Simulation summary

tetragonal AlFe3Si2 (P4/mmm, #123) by r2SCAN+DMFT at 600 K with a fixed double counting, paramagnetic, with an assumed rate for phonons (remark: with mostly assumed scattering) → paramagnet's resistivity at 600 K by DMFT 28 μΩ cm, paramagnet's Seebeck coefficient at 600 K by DMFT -41 μV/K
rhombohedral Ni4MgO8 (R-3m, #166), temperature: 300, mass of: Mg, mass: 87.6 by Boltzmann equation in r2SCAN+U, with Mg's mass set to 87.6 (remark: without scattering by spins) → lattice thermal conductivity along b at 300 K by the Boltzmann equation in r2SCAN+U, with one element's mass changed 27.81 W/(m K), lattice thermal conductivity along c at 300 K by the Boltzmann equation in r2SCAN+U, with one element's mass changed 8.50 W/(m K)
tetragonal MgCa3Se4 (P4/mmm, #123) by Boltzmann equation in r2SCAN → mean width of the phonons, as a share of their frequency, at 300 K by the Boltzmann equation in r2SCAN 21.50 %
Zn3BeTe4 (P-43m) by r2SCAN0 → formation energy -0.6 eV per atom
Ca5Ge3 (I4/mcm), wavelength: 190, thickness: 10 by r²SCAN → reflectance at 190 nm 39 %, plasmonic quality −ε1/ε2 at 190 nm 0.43, lightness L* 76, redness a* -8, yellowness b* -3, chroma C* 9
monoclinic Na2MgHfP2O12S (Cc, #9) by PBE0 (remark: without LO-TO splitting) → highest zone-center phonon 1316 cm⁻¹
rhombohedral MoTe2 (R3m, #160) by HSE06+D3 → magnetic moment 0.0 μB per atom
orthorhombic FeMnZr (Amm2, #38) by r²SCAN → shear modulus 76 GPa, Young's modulus 185 GPa
CsDyCdTe3 (Cmcm) by r2SCAN+rVV10 → shear modulus 15 GPa, Young's modulus 36 GPa
Dy2O2(CO3) (Cmcm) by HSE06 → highest vibration at Γ, without the longitudinal shift, in HSE06 1622 cm⁻¹, strength of the strongest infrared line in HSE06 1912 km/mol per formula unit, strength per volume of all the infrared lines in HSE06 68.73 km/mol per Å³, share of the strongest infrared line in the strength of all, in HSE06 29 %, frequency of the strongest infrared line in HSE06 1524 cm⁻¹
monoclinic Sn2Mg2AsP3 (C2, #5) by r2SCANh → magnetic moment 0.0 μB per atom
rhombohedral Th3CeO8 (R-3m, #166) by HSE06 → calculated least direct gap 3.61 eV